{"formula": "CaWO₄", "sg": "I4₁/a", "xc": "GGA-PBEsol", "bulk elastic modulus [GPa]": 81, "measured": "bulk modulus 77.28 GPa (tetragonal, 295 K, Hill average of measured adiabatic single-crystal elastic constants)"}